monoclinic ZrO2(-111) hydroxylated to 4.5 bridged OH groups/nm², surface Zr atom (bonded to 6 O, and to N of the adsorbate; 1.5 Å below the adsorbate-free surface's top heavy atom) beside the adsorbed product of the step O-Hf(NEtMe)3* + H2O → O-Hf(NEtMe)2(OH)* + HNEtMe (earlier: Hf(NEtMe)4 binds at O-H and loses NEtMe as HNEtMe), adsorption density 0.75 nm⁻² by r2SCAN+rVV10 (remark: the product may have lower forms) → length of the shortest zirconium–oxygen bond 2.08 angstrom, max. Zr-O bond distance 2.31 angstrom, Zr–N bond length to the adsorbate 2.52 angstrom